First-principles data

r2SCAN+D4 run on rhombohedral Sb2Se3, element: Se finished: surface V_Se formation energy = 1.56 eV
r2SCAN+rVV10 run on InSbSe (space group Pnma), element: Se finished: surface V_Se formation energy = 1.55 eV